First-principles data

Pt3Ni3GeSi2 (space group I-4m2), biaxially strained by +1.5% in the (001) plane, cell otherwise fixed
functional: PBEsol
mean nearest-neighbour distance: 2.397 Å
minimum first-shell distance around Si: 2.368 Å
longest Si bond length in the first coordination shell: 2.409 Å